Simulation summary

[r2SCAN] HfNiPd (No. 107): interband ε2 (0.5 eV) = 37, interband ε2 (0.75 eV) = 27, interband ε2 (1 eV) = 18, interband ε2 (1.25 eV) = 15, interband ε2 (1.5 eV) = 13, interband ε2 (2 eV) = 11
[r2SCAN] Zn5Ga2Al2 (No. 74): interband ε2 (0.5 eV) = 176, interband ε2 (0.75 eV) = 126, interband ε2 (1 eV) = 80, interband ε2 (1.25 eV) = 68, interband ε2 (1.5 eV) = 60, interband ε2 (2 eV) = 32
[r2SCAN] PtGa3 (No. 63): interband ε2 (0.5 eV) = 27, interband ε2 (0.75 eV) = 25, interband ε2 (1 eV) = 32, interband ε2 (1.25 eV) = 37, interband ε2 (1.5 eV) = 34, interband ε2 (2 eV) = 30
[r2SCAN] Sc6Sn2O (No. 164): interband ε2 (3 eV) = 11, interband ε2 (5 eV) = 8.4
[r2SCAN] CaW2B6 (No. 71): interband ε2 (3 eV) = 9.8, interband ε2 (5 eV) = 11
[r2SCAN] Mg3RuPd2Ga3 (P-62m): interband ε2 (0.5 eV) = 116, interband ε2 (0.75 eV) = 85, interband ε2 (1 eV) = 44, interband ε2 (1.25 eV) = 29, interband ε2 (1.5 eV) = 24, interband ε2 (2 eV) = 14
[r2SCAN] MgAgZnGa2 (Cmcm): interband ε2 (0.5 eV) = 156, interband ε2 (0.75 eV) = 89, interband ε2 (1 eV) = 80, interband ε2 (1.25 eV) = 48, interband ε2 (1.5 eV) = 32, interband ε2 (2 eV) = 22
[r2SCAN] BaPd3Si (No. 74): interband ε2 (0.5 eV) = 28, interband ε2 (0.75 eV) = 20, interband ε2 (1 eV) = 17, interband ε2 (1.25 eV) = 14, interband ε2 (1.5 eV) = 15, interband ε2 (2 eV) = 18